Computed values

When a Mo_Ta center in Ta₄V₃Rh (No. 123) (sublattice concentration 1/16) is calculated with PET-OMat-S (machine-learned potential), the substitution energy E_sub is 0.08 eV.
When Zn substituting for In (site 4 of 5) in In5Ga2As7 (Cm) (1 in 15) is calculated with r²SCAN, the substitution energy E_sub is 0.63 eV.
We ran N12 on a Ga_Nb center in rhombohedral KNbO₃ (sublattice concentration 1/9) (remark: doubtful: it includes the strain energy of another functional's geometry) and found that its substitution energy E_sub is 7.11 eV.
When a Sb_As center (next to 3 Hf and 3 Y) in Y₅Hf₃As₈ (No. 166) (sublattice concentration 1/16) is calculated with GGA-PBEsol, the substitution energy E_sub is 1.10 eV.
We ran optB86b-vdW on a S_Se center in Bi₃SbSeTe₅ (No. 160) (sublattice concentration 1/4) (remark: doubtful: it includes the strain energy of another functional's geometry) and found that its substitution energy E_sub is -0.07 eV.
We ran HSE06+D3(BJ) on P substituting for S (site 6 of 8) in Ta2WVS8 (P3m1) (1 in 24) (remark: doubtful: it includes the strain energy of another functional's geometry) and found that its substitution energy E_sub is 2.02 eV.
When an As_Cu center in chalcopyrite CuInS₂ (No. 122) (sublattice concentration 1/8) is calculated with r²SCAN, the substitution energy E_sub is 2.73 eV.
When a Sb_Nb center (site 1 of 3) in ordered NbS₀.₅Se₁.₅ (No. 187) (sublattice concentration 1/12) is calculated with rVV10, the substitution energy E_sub is 3.56 eV.
We ran r²SCAN+rVV10 on Co substituting for Ni in Ti3Ni (Pm-3n) (1 in 8) and found that its substitution energy E_sub is 0.46 eV.
We ran MS-B86bl on a Se_Te center (next to 3 Bi and 3 Sb) in BiSb₃Te₃ (No. 12) (sublattice concentration 1/18) (remark: doubtful: it includes the strain energy of another functional's geometry) and found that its substitution energy E_sub is -0.07 eV.
When a Hf_Ti center (7-fold site) in Ti₅Se₄ (No. 87) (sublattice concentration 1/15) is calculated with WC (remark: doubtful: it includes the strain energy of another functional's geometry), the substitution energy E_sub is 0.31 eV.
When Cs substituting for Ba (12-fold site) in Ba2Ta2O7 (Cmcm) (1 in 8) is calculated with r²SCAN+D3(BJ), the substitution energy E_sub is 6.04 eV.
When a Sc_Y center in CaYPd₅Si₂ (No. 123) (sublattice concentration 1/4) is calculated with r²SCAN+SOC (remark: doubtful: it includes the strain energy of another functional's geometry), the substitution energy E_sub is 0.71 eV.
We ran r²SCAN+D4 on a Si_Ga center in In₂GaAlSb₄ (No. 115) (sublattice concentration 1/4) (remark: doubtful) and found that its substitution energy E_sub is 1.40 eV.
When a B_C center (site 1 of 3) in Nb₆C₃N (No. 146) (sublattice concentration 1/12) is calculated with PET-MAD-S 1.6 (machine-learned potential), the substitution energy E_sub is 0.35 eV.
We ran r²SCAN+rVV10 on a La_Y center in Ba₂CaYTe₄ (No. 10) (sublattice concentration 1/4) (remark: doubtful: it includes the strain energy of another functional's geometry) and found that its substitution energy E_sub is -0.44 eV.
When a Sb_S center (site 2 of 3) in PtTa₂S₆ (No. 12) (sublattice concentration 1/18) is calculated with r²SCAN (remark: doubtful: it includes the strain energy of another functional's geometry), the substitution energy E_sub is 2.01 eV.
When a N_C center (next to 6 Ti) in Ti₃TaGa₂C₂ (No. 156) (sublattice concentration 1/8) is calculated with HSE, the substitution energy E_sub is -1.87 eV.
We ran SevenNet-0+D3(BJ) (machine-learned potential) on a Cr_Ga center in 2H beta-GaSe (sublattice concentration 1/16) and found that its substitution energy E_sub is 1.81 eV.
When a Sb_P center in Fe₂P₂O₇ (No. 12) (sublattice concentration 1/6) is calculated with r²SCAN (remark: doubtful: the run may have ended in a false, metastable or unconverged electronic or spin state), the substitution energy E_sub is 3.79 eV.
When a Te_S center (site 3 of 5) in ZrSn₃S₅Se₃ (No. 156) (sublattice concentration 1/15) is calculated with r²SCAN+rVV10 (remark: doubtful: it includes the strain energy of another functional's geometry), the substitution energy E_sub is 1.27 eV.
When a P_O center (5-fold site) in Li₃TaO₄ (No. 13) (sublattice concentration 1/16) is calculated with SevenNet-l3i5 (machine-learned potential), the substitution energy E_sub is 6.48 eV.
When K substituting for La (7-fold site) in La4Ni3Pb4 (R3) (1 in 12) is calculated with PET-MAD-S 1.6 (machine-learned potential), the substitution energy E_sub is 1.30 eV.
We ran r²SCAN on a Ga_Co center (site 5 of 5) in IrCo₁₄Ni (No. 123) (sublattice concentration 1/28) and found that its substitution energy E_sub is -0.26 eV.